| formula | case | method | relative energy vs. the P3m1 polymorph [meV atom⁻¹] |
|---|---|---|---|
| 2H-SiC | hexagonal wurtzite as starting point | PET-OMat-S (machine-learned potential) | 6.46 |